Simulation summary

crystal, symmetry, case, theory, remark, result
CaPdO3, P63mc, -, TASK, -, directionally averaged hole effective mass (harmonic mean) 2.074 m_e
monoclinic Cd₄PbS₃Se₂, C2/m, -, GGA-PBEsol, doubtful: the gap is so narrow that the bands may be inverted, directionally averaged hole effective mass (harmonic mean) 0.370 m_e
Ca3Al3Si2NbO14, P321, -, GGA-PBEsol, doubtful, directionally averaged hole effective mass (harmonic mean) 2.961 m_e
theta-Al₂O₃, -, applied [100]–[010] shear of +3.38%, WC, -, directionally averaged hole effective mass (harmonic mean) 3.810 m_e; energy relative to the unstrained structure 3.835 meV per atom; shearing stress 3.840 GPa
cubic GaLiK₂F₆, Fm3̄m, at 10 GPa, PBEsol+D3(BJ), doubtful, directionally averaged hole effective mass (harmonic mean) 2.245 m_e
monoclinic LiH₃O₂, C2/m, biaxially strained by -0.75% in the (001) plane, DFT-LDA, doubtful, directionally averaged hole effective mass (harmonic mean) 2.708 m_e
trigonal AlGaCu₂O₄, P3̄m1, biaxially strained by +0.8% in the (0001) plane, r²SCAN, doubtful: two programs disagree under PBEsol, directionally averaged hole effective mass (harmonic mean) 3.991 m_e
hexagonal CaSrNI, P6₃mc, -, r²SCAN, doubtful, directionally averaged hole effective mass (harmonic mean) 5.462 m_e
MgZnGa2Al2O8, Imm2, -, r²SCAN, doubtful, directionally averaged hole effective mass (harmonic mean) 2.250 m_e
orthorhombic Mg₄SSe₂Te, Ama2, -, GGA-PBEsol, -, directionally averaged hole effective mass (harmonic mean) 0.492 m_e; median energy of optical transitions 5.725 eV; energy relative to the I4̄2m ordering 12.72 meV per atom
In2S3, Cc, -3% uniaxial strain along [010], GGA-PBEsol, -, directionally averaged hole effective mass (harmonic mean) 0.896 m_e; energy relative to the unstrained structure 1.787 meV per atom; uniaxial normal stress (compression negative) -0.714 GPa
trigonal ZnPb₅STe₅, P3m1, -, GGA-PBEsol, -, directionally averaged hole effective mass (harmonic mean) 0.843 m_e
monoclinic BiLaPb₂O₆, C2/m, -, r²SCAN, doubtful, directionally averaged hole effective mass (harmonic mean) 1.530 m_e
monoclinic Hf₂La₂O₇, C2/m, -, r²SCAN, doubtful, directionally averaged hole effective mass (harmonic mean) 1.770 m_e
C7H5BrO2, P21, -, r2SCAN+D3(BJ), doubtful, directionally averaged hole effective mass (harmonic mean) 2.496 m_e
triclinic AlGaZnSe₂TeS, P1, -, GGA-PBEsol, -, directionally averaged hole effective mass (harmonic mean) 0.443 m_e